First-principles data

Compound, Symmetry, System, Method, Remark, Result
tetragonal ScY4N5, "I4/m, no. 87", -, r²SCAN, doubtful, mean electron effective mass 0.22 electron masses
Pt5Au, P4/mmm, -1.2% biaxial strain in the (001) plane, optB88-vdW, doubtful, energy relative to the unstrained cell 2.529 meV/atom